DFT-r2SCAN predicts that the (03-32) surface plane of LiMgAlH6 [P321] has a surface energy per unit area of 0.60 J/m².
DFT-PBEsol gives the (010) surface plane of Zr3Cr2Ga6 [Pmmn] a surface energy per unit area of 1.84 J/m².
DFT-r2SCAN gives the (111) surface plane of ZrWO4 [P2/c] (remark: perhaps lowered by a distortion) a surface energy per unit area of 0.56 J/m².
r²SCAN+rVV10 gives the (102) surface of Ga2GeSe [I-42d] a surface energy per unit area of 0.81 J/m².
DFT-r2SCAN predicts that the (11-20) surface plane of wurtzite gallium phosphide [P63mc] has a surface energy per unit area of 0.80 J/m². In experiments on GaP (F-43m), the surface energy is 2.6 J/m² (single crystal, (100) face, indentation bend fracture).
DFT-r2SCAN gives the (101) surface plane of PrPd2Si [Pnma] a surface energy per unit area of 1.21 J/m².
r²SCAN+rVV10 predicts that the (101) surface of MgGa2Se4 [I-4] has a surface energy per unit area of 0.63 J/m².
r²SCAN+rVV10 gives the (11-4) surface plane of Hg2Cd2ZnTe5 [Cm] a surface energy per unit area of 0.33 J/m².
DFT-r2SCAN predicts that the (101) surface of FeNi5P [P4/mmm] has a surface energy per unit area of 2.18 J/m².
r²SCAN+rVV10 gives the (111) surface plane of Mg2SnSiN4 [I-42m] (remark: may be polar) a surface energy per unit area of 2.49 J/m².
DFT-r2SCAN gives the (111) surface of HfNi4As2 [P42/mnm] (no spin) a surface energy per unit area of 1.58 J/m².
DFT-r2SCAN gives the (110) surface of VPt3 [Pm-3m] a surface energy per unit area of 2.32 J/m².
DFT-r2SCAN predicts that the (113) surface of Ti2AlSi3 [Amm2] has a surface energy per unit area of 1.72 J/m².
DFT-r2SCAN gives the (01-12) surface of Mo6Fe7 [R-3m] a surface energy per unit area of 2.66 J/m².
DFT-r2SCAN gives the (101) surface plane of Hf2Ga [I4/mcm] a surface energy per unit area of 1.99 J/m².
DFT-r2SCAN gives the (010) surface plane of ScGeTe4 [Cmc21] a surface energy per unit area of 0.07 J/m².
DFT-r2SCAN predicts that the (001) surface plane of K2BaSb2O7 [I4/mmm] has a surface energy per unit area of 0.25 J/m².
DFT-r2SCAN gives the (211) surface of Co2MnSn [F-43m] a surface energy per unit area of 1.18 J/m².
DFT-r2SCAN gives the (10-10) surface of LiCl [P63mc] a surface energy per unit area of 0.25 J/m².
r²SCAN+rVV10 gives the (11-20) surface plane of YBiTe3 [R3m] a surface energy per unit area of 0.70 J/m².
DFT-r2SCAN gives the (010) surface of Cu2Au5 [C2/c] (remark: perhaps lowered by a distortion) a surface energy per unit area of 0.95 J/m².
r²SCAN+U gives the (0001) surface plane of Tl2NiMn2O6 [R-3] a surface energy per unit area of 0.03 J/m².
DFT-r2SCAN predicts that the (041) surface plane of ThCo2Ni3 [Cmmm] has a surface energy per unit area of 2.10 J/m².
DFT-r2SCAN predicts that the (01-11) surface of TiVGaN [P-3m1] has a surface energy per unit area of 1.94 J/m².